{"compound": "CuHgSCl", "space_group": "Pmma", "method": "r2SCAN+rVV10", "number of electrons in occupied 3p states per Cl atom": 5.7, "normalized first moment of the occupied Cl 3p projected density of states about the VBM [eV]": -3.70}
{"compound": "SrPdPtBi2", "space_group": "P21/m", "method": "r2SCAN+rVV10", "stiffness matrix element C44 [GPa]": 20.0, "stiffness matrix element C55 [GPa]": 15.8, "stiffness matrix element C66 [GPa]": 19.7, "stiffness matrix element C15 [GPa]": 9.3, "stiffness matrix element C25 [GPa]": -3.0, "stiffness matrix element C35 [GPa]": 1.4}
{"compound": "C2H4N8O2Rb2", "space_group": "P21/c", "method": "r2SCAN+rVV10", "shear modulus [GPa]": 9.5, "modulus of elasticity [GPa]": 25.4, "negative ratio of transverse to axial strain": 0.34, "mass density [g/cm3]": 2.56, "bulk modulus [GPa]": 24.0, "universal anisotropic index": 2.8}
{"compound": "YNi4Sn12", "space_group": "Im-3", "method": "DFT (r2SCAN)", "Y 4d partial density of states at the Fermi level per eV per Y atom": 0.36, "Ni 3d partial density of states at the Fermi level per eV per Ni atom": 0.19, "Sn 5s partial density of states at the Fermi level per eV per Sn atom": 0.054, "Sn 5p partial density of states at the Fermi level per eV per Sn atom": 0.33}
{"compound": "KAgMgCl6", "space_group": "C2", "method": "hybrid DFT (HSE06)", "calculated smallest valence-to-conduction band separation at the same k-point [eV]": 1.30, "calculated SOC-corrected band gap [eV]": 1.22}
{"compound": "La6SiSe3S2", "space_group": "C2/m", "method": "r2SCAN+rVV10", "intraband plasma frequency [eV]": 3.35, "rms electron group velocity at EF [×10⁵ m/s]": 5.27, "bulk resistivity × electron mean free path [×10⁻¹⁶ Ω m²]": 24.4, "plasma frequency along the direction where it is lowest [eV]": 2.90, "largest principal value of ωp [eV]": 3.71, "product of resistivity and electron mean free path along the most favourable axis [×10⁻¹⁶ Ω m²]": 20.6}
{"compound": "BaCuCrS3", "space_group": "P21/m", "method": "DFT (r2SCAN)", "bulk modulus B0 [GPa]": 63}
{"compound": "YRu2Zn2C", "space_group": "P4/mmm", "method": "DFT (r2SCAN)", "NN Ru–C separation [angstrom]": 2.03, "distance between nearest zinc atoms [angstrom]": 2.36, "NN Y–C separation [angstrom]": 2.71}